DFT results

HfCoNi2Si4 in Pm, no. 6, ε_[100] = -1%, uniaxial; MACE-MPA-0 (machine-learned potential); energy relative to the unstrained cell: -0.647 meV/atom; uniaxial stress, positive in tension: 1.268 GPa
SrBaMg4Sb4 in P2/m, no. 10; PBEsol (remark: doubtful); mean electron mass: 0.29 m_e
InBAsBi in R3m; PBE+D3(BJ); volume: 25 Å³/atom
MgNiGa4 in I4/mcm, no. 140; PBE; net moment: 0.0 μB/atom